formula & space group & system & theory & remark & result \\
\hline
Au3 Ta2 & I4/mmm & uniaxial strain ∥ [100]: +2% & DFT (PBEsol) & doubtful & E(ε) − E(0) 4.355 meV per atom \\
orthorhombic tridymite (SiO2) & C2221 & +0.8% biaxial strain in the (010) plane & r2SCAN meta-GGA & - & E(ε) − E(0) -0.025 meV per atom; half-trace of the in-plane stress tensor (compression negative) 0.301 GPa \\
triclinic NbS$_{3}$ & - & shear strain of +4.5% between the [100] and [010] directions & rev-vdW-DF2 & - & E(ε) − E(0) 3.852 meV per atom; shear stress component 1.444 GPa \\
B2 Dy1 Fe3 & P6/mmm & shear strain of +2.25% between the [11-20] and [0001] directions & PET-OMat-S (machine-learned potential) & - & E(ε) − E(0) 2.125 meV per atom; shear stress component 2.697 GPa \\